Calculated properties

monoclinic hafnium oxide (space group #14), sulfur replacing oxygen (S(O)), charge +4, on the O site with 3 Hf at 2.04 to 2.14 Å, atom: S with 2 O at 1.63 to 1.68 Å and 4 Hf at 2.51 to 3.25 Å, part of the defect by HSE06 ΔSCF on r2SCAN geometries (remark: such values missed their lab check, which had only other elements; metastable, as the same atoms form a lower defect) => core-level S 2p binding-energy shift (relative to S on O's site at charge 0) 6.24 eV
wurtzite aluminum nitride (space group #186), gallium-sulfur pair (Ga(Al)–S(N)), charge -1, atom: S with 3 Al at 2.21 to 2.24 Å and 1 Ga at 2.44 Å, part of the defect by HSE06 ΔSCF on r2SCAN geometries (remark: such values missed their lab check, which had only other elements) => core-level S 2p binding-energy shift (relative to S on N's site at charge +1) -1.21 eV